Computed values

formula	space group	theory	remark	excess enthalpy over a mechanical mixture of P4/mmm WMoGe4 and P4/mmm WMoSi4 [meV atom⁻¹]
W2Mo2Si7Ge	I4mm, tetragonal	DFT-LDA	doubtful: it includes the strain energy of another functional's geometry	6.978